First-principles data

SiB3 (Imma) was studied in HSE06, where its net spin moment equals 0.00 μB per atom.
delafossite LaCuO₂ was studied in HSE06, where its net spin moment equals 0.00 μB per atom.
V₁₂WN₃ (R3̄) was studied in r2SCAN, where its net spin moment equals 0.00 μB per atom.
Within r2SCAN, CsSb₄O₆Cl (P6/mmm) is found to have a net spin moment of 0.00 μB per atom.
Within r²SCAN+rVV10, Hf8TaTlGa2C6Bi2 (R-3m) is found to have a net spin moment of 0.00 μB per atom.
CaZn3Ti4O12 (Im-3) was studied in r2SCAN, where its net spin moment equals 0.00 μB per atom.
KTmZrSe₄ (P1̄) was studied in r²SCAN+rVV10 (remark: 4f moments left out), where its net spin moment equals 0.00 μB per atom.
TlYCdS3 (Cmcm) was studied in r2SCAN, where its net spin moment equals 0.00 μB per atom.